We ran r2SCAN on Ag₂CaSi₂ (No. 51) and found that its phonon-limited resistivity at 300 K along the most conductive direction (r2SCAN, with any spin-orbit correction) is 15.15 uOhm cm.
When Y4SiSe3 (Pm-3m) (spin-orbit: if heavy) is calculated with r2SCAN, the phonon-limited resistivity at 300 K along the most conductive direction (r2SCAN, with any spin-orbit correction) is 25.70 uOhm cm, the resistivity anisotropy ρ_max/ρ_min (r2SCAN, with any spin-orbit correction) is 1.00, the ρ_ph(77 K) from Ziman's formula (r2SCAN, with any SOC correction) is 4.21 uOhm cm, the (1/ρ)(dρ/dT) of the phonon-limited resistivity at 300 K in r2SCAN with any SOC correction is 0.358 % per K, the Drude relaxation time at 300 K is 10.3 fs and the intraband plasma energy at the r2SCAN level is 4.30 eV.
We ran r2SCAN on Al₂MgSc (No. 156) and found that its phonon-limited resistivity at 300 K along the most conductive direction (r2SCAN, with any spin-orbit correction) is 31.58 uOhm cm and its electron–phonon resistivity ρ_e-ph at 300 K times mass density is 103.3 μΩ cm g/cm³.
We ran r2SCAN on Y3C2 (R-3m) (spin-orbit: if heavy) and found that its phonon-limited resistivity at 300 K along the most conductive direction (r2SCAN, with any spin-orbit correction) is 21.03 uOhm cm, its resistivity anisotropy ρ_max/ρ_min (r2SCAN, with any spin-orbit correction) is 20.03, its ρ_ph(77 K) from Ziman's formula (r2SCAN, with any SOC correction) is 3.31 uOhm cm, its (1/ρ)(dρ/dT) of the phonon-limited resistivity at 300 K in r2SCAN with any SOC correction is 0.412 % per K, its Drude relaxation time at 300 K (r2SCAN, with any spin-orbit correction) is 38.8 fs and its intraband plasma energy at the r2SCAN level is 2.03 eV.
We ran r2SCAN on BeMg₂B₃CN (No. 156) (spin-orbit: if heavy) and found that its phonon-limited resistivity at 300 K along the most conductive direction (r2SCAN, with any spin-orbit correction) is 28.48 uOhm cm, its resistivity anisotropy ρ_max/ρ_min (r2SCAN, with any spin-orbit correction) is 4.23, its ρ_ph(77 K) from Ziman's formula (r2SCAN, with any SOC correction) is 1.08 uOhm cm, its phonon-limited temperature coefficient of resistivity α (300 K) is 0.618 % per K, its Drude relaxation time at 300 K (r2SCAN, with any spin-orbit correction) is 12.1 fs and its ħω_p (r2SCAN, incl. any SOC correction) is 3.25 eV.
We ran r2SCAN on Zr₂CN (No. 141) (spin-orbit: if heavy) and found that its phonon-limited resistivity at 300 K along the most conductive direction (r2SCAN, with any spin-orbit correction) is 11.91 uOhm cm, its resistivity anisotropy ρ_max/ρ_min (r2SCAN, with any spin-orbit correction) is 1.63, its ρ_ph(77 K) from Ziman's formula (r2SCAN, with any SOC correction) is 0.87 uOhm cm, its phonon-limited temperature coefficient of resistivity α (300 K) is 0.480 % per K, its Drude relaxation time at 300 K (r2SCAN, with any spin-orbit correction) is 10.3 fs and its ħω_p (r2SCAN, incl. any SOC correction) is 5.89 eV.
When Rb3Au3Zn4 (P-3m1) (spin-orbit: if heavy) is calculated with the Boltzmann equation for a metal (on r2SCAN's electron-phonon coupling, with PBEsol's spin-orbit correction), the phonon-limited resistivity at 300 K along the most conductive direction (r2SCAN, with any spin-orbit correction) is 18.94 uOhm cm, the resistivity anisotropy ρ_max/ρ_min (r2SCAN, with any spin-orbit correction) is 118.28, the Drude relaxation time at 300 K (r2SCAN, with any spin-orbit correction) is 9.3 fs and the r2SCAN square-wire resistivity ρ (w = 8 nm, T = 300 K, any SOC correction included) is 30.6 uOhm cm.
When Ca3AlN (Pm-3m) (spin-orbit: if heavy) is calculated with r2SCAN, the phonon-limited resistivity at 300 K along the most conductive direction (r2SCAN, with any spin-orbit correction) is 27.90 uOhm cm, the resistivity anisotropy ρ_max/ρ_min (r2SCAN, with any spin-orbit correction) is 1.00, the electron-phonon resistivity at 77 K in the Ziman approximation is 3.76 uOhm cm, the (1/ρ)(dρ/dT) of the phonon-limited resistivity at 300 K in r2SCAN with any SOC correction is 0.373 % per K, the Drude relaxation time at 300 K (r2SCAN, with any spin-orbit correction) is 12.6 fs and the ħω_p (r2SCAN, incl. any SOC correction) is 3.73 eV.
We ran r2SCAN on GaYH (No. 63) (spin-orbit: if heavy) and found that its phonon-limited resistivity at 300 K along the most conductive direction (r2SCAN, with any spin-orbit correction) is 23.33 uOhm cm, its resistivity anisotropy ρ_max/ρ_min (r2SCAN, with any spin-orbit correction) is 1.57, its ρ_ph(77 K) from Ziman's formula (r2SCAN, with any SOC correction) is 4.83 uOhm cm, its (1/ρ)(dρ/dT) of the phonon-limited resistivity at 300 K in r2SCAN with any SOC correction is 0.397 % per K, its Drude relaxation time at 300 K is 8.3 fs and its intraband plasma energy at the r2SCAN level is 4.51 eV.
When BeZr₂Si₂As₂ (No. 115) (spin-orbit: if heavy) is calculated with r2SCAN, the phonon-limited resistivity at 300 K along the most conductive direction (r2SCAN, with any spin-orbit correction) is 15.31 uOhm cm, the resistivity anisotropy ρ_max/ρ_min (r2SCAN, with any spin-orbit correction) is 5.18, the ρ_ph(77 K) from Ziman's formula (r2SCAN, with any SOC correction) is 1.80 uOhm cm, the (1/ρ)(dρ/dT) of the phonon-limited resistivity at 300 K in r2SCAN with any SOC correction is 0.415 % per K, the Drude relaxation time at 300 K (r2SCAN, with any spin-orbit correction) is 39.3 fs and the ħω_p (r2SCAN, incl. any SOC correction) is 2.44 eV.
When Ti₃Sc₂N₄ (No. 71) (spin-orbit: if heavy) is calculated with r2SCAN, the phonon-limited resistivity at 300 K along the most conductive direction (r2SCAN, with any spin-orbit correction) is 28.99 uOhm cm, the resistivity anisotropy ρ_max/ρ_min (r2SCAN, with any spin-orbit correction) is 2.75, the electron-phonon resistivity at 77 K in the Ziman approximation is 3.44 uOhm cm, the (1/ρ)(dρ/dT) of the phonon-limited resistivity at 300 K in r2SCAN with any SOC correction is 0.453 % per K, the Drude relaxation time at 300 K (r2SCAN, with any spin-orbit correction) is 10.7 fs and the ħω_p (r2SCAN, incl. any SOC correction) is 3.21 eV.
We ran r2SCAN on Ag₆MgLi (No. 225) (spin-orbit: if heavy) and found that its phonon-limited resistivity at 300 K along the most conductive direction (r2SCAN, with any spin-orbit correction) is 3.41 uOhm cm, its resistivity anisotropy ρ_max/ρ_min (r2SCAN, with any spin-orbit correction) is 1.00, its ρ_ph(77 K) from Ziman's formula (r2SCAN, with any SOC correction) is 0.62 uOhm cm, its (1/ρ)(dρ/dT) of the phonon-limited resistivity at 300 K in r2SCAN with any SOC correction is 0.356 % per K, its Drude relaxation time at 300 K (r2SCAN, with any spin-orbit correction) is 21.5 fs and its ħω_p (r2SCAN, incl. any SOC correction) is 8.18 eV.
When TiBeGe (P63/mmc) (spin-orbit: if heavy) is calculated with r2SCAN, the phonon-limited resistivity at 300 K along the most conductive direction (r2SCAN, with any spin-orbit correction) is 16.58 uOhm cm, the resistivity anisotropy ρ_max/ρ_min (r2SCAN, with any spin-orbit correction) is 1.18, the ρ_ph(77 K) from Ziman's formula (r2SCAN, with any SOC correction) is 1.71 uOhm cm, the (1/ρ)(dρ/dT) of the phonon-limited resistivity at 300 K in r2SCAN with any SOC correction is 0.413 % per K, the Drude relaxation time at 300 K (r2SCAN, with any spin-orbit correction) is 33.1 fs and the ħω_p (r2SCAN, incl. any SOC correction) is 2.83 eV.
When AlV₂Ti₂C₃ (No. 194) (spin-orbit: if heavy) is calculated with r2SCAN, the phonon-limited resistivity at 300 K along the most conductive direction (r2SCAN, with any spin-orbit correction) is 18.16 uOhm cm, the resistivity anisotropy ρ_max/ρ_min (r2SCAN, with any spin-orbit correction) is 3.66, the ρ_ph(77 K) from Ziman's formula (r2SCAN, with any SOC correction) is 1.10 uOhm cm, the (1/ρ)(dρ/dT) of the phonon-limited resistivity at 300 K in r2SCAN with any SOC correction is 0.521 % per K, the Drude relaxation time at 300 K (r2SCAN, with any spin-orbit correction) is 20.6 fs and the ħω_p (r2SCAN, incl. any SOC correction) is 3.15 eV.
When V₂C (No. 60) (spin-orbit: if heavy) is calculated with r2SCAN, the phonon-limited resistivity at 300 K along the most conductive direction (r2SCAN, with any spin-orbit correction) is 40.88 uOhm cm, the resistivity anisotropy ρ_max/ρ_min (r2SCAN, with any spin-orbit correction) is 1.81, the ρ_ph(77 K) from Ziman's formula (r2SCAN, with any SOC correction) is 4.29 uOhm cm, the phonon-limited temperature coefficient of resistivity α (300 K) is 0.426 % per K, the Drude relaxation time at 300 K (r2SCAN, with any spin-orbit correction) is 15.4 fs and the ħω_p (r2SCAN, incl. any SOC correction) is 2.52 eV.
When monoclinic CoGe (C2/m) is calculated with r2SCAN, the phonon-limited resistivity at 300 K along the most conductive direction (r2SCAN, with any spin-orbit correction) is 6.31 uOhm cm.